## WSn2S3Te2Se (Cm)
rev-vdW-DF2 results
⟨d⟩ from the W site to its 6 NNs: 2.507 angstrom

## HfW3C2N2 (C2/m)
r2SCAN results
⟨d⟩ from the W site to its 6 NNs: 2.213 angstrom

## monoclinic NbWSe₅ (P2₁/m, no. 11)
rev-vdW-DF2 results
⟨d⟩ from the W site to its 6 NNs: 2.597 angstrom

## monoclinic VWSe₃Te (C2/m, no. 12)
rev-vdW-DF2 results
⟨d⟩ from the W site to its 6 NNs: 2.581 angstrom

## monoclinic CrWP₈ (C2, no. 5)
r2SCAN results
⟨d⟩ from the W site to its 6 NNs: 2.411 angstrom

## monoclinic WSn₃S₄Se₄ (Pm, no. 6)
r²SCAN+rVV10 results
⟨d⟩ from the W site to its 6 NNs: 2.499 angstrom

## WPtS4 (P2/m)
r²SCAN+rVV10 results
⟨d⟩ from the W site to its 6 NNs: 2.415 angstrom

## monoclinic WSn₂S₅Se (Cm, no. 8)
r²SCAN+rVV10 results
⟨d⟩ from the W site to its 6 NNs: 2.474 angstrom